According to PBE0-D3(BJ), the gas-phase reaction Ge(OMe)4 + NH3 → Ge(NH2)(OMe)3 + MeOH (remark: not checked against measurements) has a reaction enthalpy at 298 K of 18.2 kJ mol⁻¹ and a ΔrS(298 K, 1 bar) of 27 J/(mol K).
According to harmonic transition-state theory on rev-vdW-DF2, the formation of Al(N(CH3)2)Cl* and Cl* from Al(N(CH3)2)Cl2* on the Al3Ta(110) surface terminated by aluminum (remark: this method missed its lab check on barriers) has a 200 °C forward rate constant, log10(k/s⁻¹) of 8.0, a 300 °C forward rate constant, log10(k/s⁻¹) of 8.9, a 400 °C forward rate constant, log10(k/s⁻¹) of 9.5, a common logarithm of the rate constant of the back reaction in s⁻¹ per site, at 300 °C and unit coverages of 12.6 and a log10 of the reaction probability per incident gas molecule at 300 °C of 0.0.
According to harmonic transition-state theory on rev-vdW-DF2, the elementary step Al(N(CH3)2)3* + TiF4* → Al(N(CH3)2)3F* + TiF3* over Al3Ti(110) with Al termination (remark: this method missed its lab check on barriers; only an estimate, as no saddle converged) has a log10 of the forward rate constant in s⁻¹ at 200 °C, per site at unit coverages of -1.1, a log10 of the forward rate constant in s⁻¹ at 300 °C, per site at unit coverages of 1.5, a log10 of the forward rate constant in s⁻¹ at 400 °C, per site at unit coverages of 3.3 and a common logarithm of the rate constant of the back reaction in s⁻¹ per site, at 300 °C and unit coverages of 9.4.
According to DFT-r2SCAN, Zn on In's site in bixbyite In2O3 (Ia-3) (on the 24d site with 6 O neighbours at a mean 2.19 Å) (remark: the spin is unsure) has an unpaired electron number in the q = +2 state of 1, an unpaired electron number in the q = +1 state of 0.0, an unpaired electron number in the q = 0 state of 1, an unpaired electron number in the q = -1 state of 0.0, an on-site magnetic moment of Zn in the +2 charge state, integrated over the PAW sphere of 0.08 μB and an on-site magnetic moment of Zn in the 0 charge state, integrated over the PAW sphere of 0.10 μB.
According to transition-state theory on ωB97M-V//PBE0-D3(BJ), the gas-phase reaction Ta(NEt2)5 → Ta(NHEt)(NEt2)4 + C2H4 (remark: not checked against measurements) has a log10 of the high-pressure-limit rate constant in s⁻¹ at 200 °C of -19.1, a log10 of the high-pressure-limit rate constant in s⁻¹ at 300 °C of -13.4 and a log10 of the high-pressure-limit rate constant in s⁻¹ at 400 °C of -9.5.
According to B2GP-PLYP-D3(BJ)//ωB97X-D3(BJ), the gas-phase dissociative electron attachment e⁻ + AlMe3(C2H4) → AlMe2(C2H4)⁻ + CH3 (remark: not checked against measurements) has a thermodynamic threshold energy at 0 K of 1.43 eV.
At the DFT-HSE06 level, interstitial As in 2H-WS2 (P63/mmc) (remark: a lower state may be missing; this method missed its lab check) shows a lowest stable charge state of -1 e.
At the ωB97M-V//PBE0-D3(BJ) level, the gas-phase reaction RuF6 + NH3 → RuF5(NH2) + HF (remark: not checked against measurements; the functionals disagree widely; spin-contaminated; the reactants first form a complex; the barrier from the reactants' complex may be much higher) shows a HTS − ΣH(separated reactants) at 298 K, one step of -34.3 kJ mol⁻¹, a one-step free-energy barrier at T = 298 K and p = 1 bar, measured from the isolated reactants of 1 kJ mol⁻¹, a one-step free-energy barrier at T = 500 K and p = 1 bar, measured from the isolated reactants of 25 kJ mol⁻¹ and a one-step free-energy barrier at T = 700 K and p = 1 bar, measured from the isolated reactants of 49 kJ mol⁻¹.
At the rev-vdW-DF2 level, the sublimation 1/4 Cu4(C3H9O3P)4(O2CCF3)4(s) → CuC5F3H9O5P(g) (C3H9O3P has SMILES COP(OC)OC) (molecular crystal in P-1 with Z = 2 in the primitive cell, ordered approximant of a disordered structure) (remark: this method missed its lab check on differences between like compounds; this functional's sublimation energies depend on the pseudopotentials) shows a magnitude of the static lattice energy (vibrations neglected) of 144.1 kJ mol⁻¹ and an enthalpy of sublimation at 298 K of 139.5 kJ mol⁻¹.
According to r²SCAN molecular dynamics, the recoil ejection of Br from the surface of clean Si(100)-p(2×2) buckled-dimer surface after addition of 5.1 HBr per nm² (one trajectory with 5.062 eV imparted along the outward normal to the topmost atom, Br, held to the surface by 1 Br-Si bond, 1.18 nm² surface cell at 0 K) has a vertical rise Δz of Br at 16.19 fs of 0.54 angstrom, a vertical rise Δz of Br at 33.79 fs of 1.06 angstrom, a vertical rise Δz of Br at 53.59 fs of 1.54 angstrom, a vertical rise Δz of Br at 79.99 fs of 2.04 angstrom and a vertical rise Δz of Br at 112.99 fs of 2.52 angstrom.
According to LC-ωPBE-D3(BJ)/SMD//B3LYP-D4, the aqueous oxidation of the Si-Si bond of SiH-Si under the dimer of a nine-atom cage cut from Si(100) and capped with H (a cluster model of silicon) by peracetic acid (etchant conc. 1 M, single-step oxidation, 3 added explicit H₂O) (remark: this method missed its lab check) has a complexation free energy at 25 °C (reactant complex minus separated reactants) of 18.2 kJ mol⁻¹, a Gibbs energy of the transition state relative to the separated reactants (2 Si-O bonds form, Si-Si breaks, O-O breaks and 4 H transfers, 25 °C) of 131.5 kJ/mol and a product-complex free energy at 25 °C, referenced to the free reactants of -450.0 kJ mol⁻¹.
At the DFT-PBEsol level, O randomly substituted for C in TaC (Fm-3m) (C-site fraction 12%, overall site fraction 5.8/100) shows a typical spacing from one oxygen atom to the closest other oxygen atom of 2.98 angstrom, a typical interatomic distance from oxygen to the closest carbon atom of 3.05 angstrom, a typical interatomic distance from oxygen to the closest tantalum atom of 2.19 angstrom, a typical spacing from one carbon atom to the closest other carbon atom of 3.12 angstrom, a typical interatomic distance from carbon to the closest tantalum atom of 2.14 angstrom and a typical spacing from one tantalum atom to the closest other tantalum atom of 3.02 angstrom.